Calculations on the interface between BaIr and amorphous Al2O3 with r²SCAN with HSE06 band edges (remark: a learned potential made the glass; doubtful) yield a Schottky barrier Φp of 4.81 eV.
With r²SCAN+rVV10, we obtain for a cubic ScAl3(111)/cubic BaF2(111) junction (remark: this method failed a lab check: work of separation) an ideal work of separation of 0.535 J/m2.
With HSE06 with spin–orbit coupling, we obtain for the Ge/InGaP (In fraction 0.3125) heterojunction (substrate: Ge(110)) a valence band lineup (first layer measured from the second layer) of 0.965 eV, a calculated Eg(first layer) of 0.716 eV and a calculated Eg(second layer) of 1.93 eV.
With r²SCAN+rVV10, we obtain for I41md NbP(103) on Fm-3m CdF2(111) (remark: this method failed a lab check: work of separation) an ideal work of separation of 0.908 J/m2.
Calculations on a cubic CdF2(110)/orthorhombic BaSiO3(001) heterostructure with r²SCAN+rVV10 with HSE06 band edges yield a valence band lineup (film measured from the substrate) of -2.23 eV and a conduction band lineup (film measured from the substrate) of -3.46 eV.
With r²SCAN with HSE06 band edges, we obtain for TiGe2 on InGaP2(110) (remark: this method failed a lab check: a barrier's change between two contacts on one III–V crystal; this method failed a lab check: a barrier's change between two nitrides or other such compounds on Si or Ge) a Schottky barrier Φn of 0.698 eV and a Schottky barrier Φp of 1.04 eV.
Calculations on a tetragonal CrO2(100)/marcasite-type CuSe2(101) junction, coincidence cell 2 with r²SCAN+rVV10 yield an ideal work of separation of 0.810 J/m2, a shortest interatomic distance across the interface of 1.97 Å and a work function difference (film minus the substrate) of 1.20 eV.
With r²SCAN+rVV10 with HSE06 band edges, we obtain for a tetragonal LuVO4(100)/tetragonal SnO2(110) heterostructure a valence band lineup (film measured from the substrate) of -0.202 eV and a conduction band lineup (film measured from the substrate) of 1.37 eV.
With r²SCAN, we obtain for the amorphous Ba0.6Si0.4O1.02N0.25–4H-SiC interface (remark: a learned potential made the glass) an insulator density of 4.46 g cm⁻³ and a high-frequency dielectric constant of the insulator of 3.21.
With r²SCAN+rVV10 with HSE06 band edges, we obtain for P63mc PbI2(0001) on R3m InSe(0001) a valence band lineup (film measured from the substrate) of -0.868 eV and a conduction band lineup (film measured from the substrate) of 0.206 eV.
Calculations on LaErIr2 intermetallic (P4/mmm, No. 123) with GGA-PBEsol yield a density of 14.09 g cm⁻³, an energy above the lowest-energy combination of other phases of 101 meV atom⁻¹ and a total DOS at the Fermi energy of 0.42 per eV per atom.
With r²SCAN+rVV10, we obtain for Fm-3m YN(100) on R-3m Th3N4(01-15) an ideal work of separation of 0.920 J/m2, a shortest interatomic distance across the interface of 2.30 Å and a dipole potential step across the interface of -0.194 eV.
Calculations on a cubic BaTe(100)/orthorhombic Ca2Ge(001) junction with r²SCAN+rVV10 yield an ideal work of separation of 0.651 J/m2, a shortest interatomic distance across the interface of 3.13 Å and a dipole potential step across the interface of -0.148 eV.
Calculations on a monoclinic Ga2O3(100)/cubic InP(110) heterostructure, coincidence cell 2 with r²SCAN+rVV10 with HSE06 band edges yield a valence band lineup (film measured from the substrate) of -2.39 eV and a conduction band lineup (film measured from the substrate) of 0.391 eV.
With r²SCAN+rVV10, we obtain for SnS2 on MgAl2S4 an interlayer binding energy of 12.2 meV/Å^2, a vdW gap width of 3.49 Å and an interlayer dipole step of 0.0503 eV.
Calculations on TiVC2 (titanium vanadium carbide) (R-3m, No. 166) with r²SCAN yield a V/N of 9 A^3/atom.
With r²SCAN+rVV10, we obtain for a cubic TaIr3(110)/tetragonal MnIr(112) junction an ideal work of separation of 6.64 J/m2, a shortest interatomic distance across the interface of 2.68 Å and a work function difference (film minus the substrate) of 0.418 eV.
Calculations on the InAlAs (In fraction 0.5)/In0.3125Ga0.6875As0.125Sb0.875 heterojunction (substrate: In0.75Al0.25As(110)) with HSE06 with spin–orbit coupling yield a conduction band lineup (second layer measured from the first layer) of 0.235 eV, a valence band lineup (first layer measured from the second layer) of -1.04 eV, a calculated Eg(first layer) of 1.16 eV and a calculated Eg(second layer) of 0.347 eV.
Calculations on a cubic LiCl(100)/hexagonal MgTe(11-20) junction with r²SCAN+rVV10 yield an ideal work of separation of 0.181 J/m2, a shortest interatomic distance across the interface of 2.47 Å and a dipole potential step across the interface of -1.73 eV.
With r²SCAN+rVV10, we obtain for a cubic NaCl(100)/orthorhombic HfGeTe4(010) junction, coincidence cell 2 an ideal work of separation of 0.144 J/m2, a shortest interatomic distance across the interface of 3.18 Å and a dipole potential step across the interface of 0.0202 eV.
With HSE06 with spin–orbit coupling, we obtain for the In0.4375Ga0.5625As0.625P0.375/In0.0625Al0.3125Ga0.625P heterojunction (substrate: GaAs(001)) a conduction band lineup (second layer measured from the first layer) of 0.165 eV, a valence band lineup (first layer measured from the second layer) of 0.434 eV, a calculated Eg(first layer) of 1.20 eV and a calculated Eg(second layer) of 1.80 eV.
With HSE06 with spin–orbit coupling, we obtain for the Al0.0625Ga0.9375As0.5Sb0.5/InAlAs (In fraction 0.4375) heterojunction (substrate: InP(001)) a conduction band lineup (second layer measured from the first layer) of 0.0369 eV, a valence band lineup (first layer measured from the second layer) of 0.667 eV, a calculated Eg(first layer) of 0.824 eV and a calculated Eg(second layer) of 1.53 eV.
Calculations on the interface between Sc3Au and amorphous Al2O3 with r²SCAN (remark: a learned potential made the glass) yield a vacuum work function of the electrode cleaved from the insulator of 3.10 eV and a rigid work of separation of 3.82 J/m2.
Calculations on a rhombohedral Sb2Te3(0001)/trigonal Li2CeP2(0001) heterostructure with r²SCAN+rVV10 with HSE06 band edges yield a valence band lineup (film measured from the substrate) of 0.109 eV and a conduction band lineup (film measured from the substrate) of -1.11 eV.
With r²SCAN+rVV10, we obtain for a rock-salt KH(100)/cubic CdS(110) junction an ideal work of separation of 0.729 J/m2, a shortest interatomic distance across the interface of 1.87 Å and a dipole potential step across the interface of -3.52 eV.
With r²SCAN+rVV10 with HSE06 band edges, we obtain for the TiN(100)/1L SnS2 junction (remark: this method failed a lab check: a barrier's change between two contacts, against spectra) a Schottky barrier Φn of 0.133 eV and a Schottky barrier Φp of 2.33 eV.
With r²SCAN+rVV10 with HSE06 band edges, we obtain for a cubic CaSe(100)/cubic CuI(100) heterostructure a valence band lineup (film measured from the substrate) of -0.612 eV and a conduction band lineup (film measured from the substrate) of -0.322 eV.
Calculations on a tetragonal TaO2(100)/cubic Ge(100) junction, coincidence cell 2 with r²SCAN+rVV10 (remark: this method failed a lab check: work of separation) yield an ideal work of separation of 1.11 J/m2.
With r²SCAN+rVV10, we obtain for an α-Pt2Si(112)/rhombohedral KNdS2(10-14) junction (remark: this method failed a lab check: work of separation) an ideal work of separation of 0.953 J/m2.
Calculations on a hexagonal WC(11-20)/fluorite-type NiSi2(111) junction with r²SCAN+rVV10 yield an ideal work of separation of 3.28 J/m2, a shortest interatomic distance across the interface of 1.83 Å and a work function difference (film minus the substrate) of 0.0800 eV.
With r²SCAN+rVV10, we obtain for a tetragonal MgF2(100)/cubic PbS(100) junction an ideal work of separation of 0.261 J/m2, a shortest interatomic distance across the interface of 3.06 Å and a dipole potential step across the interface of 0.0845 eV.
Calculations on a monoclinic Ba3P14(011)/tetragonal Bi2O2Se(112) heterostructure with r²SCAN+rVV10 with HSE06 band edges yield a valence band lineup (film measured from the substrate) of -0.0674 eV and a conduction band lineup (film measured from the substrate) of 1.42 eV.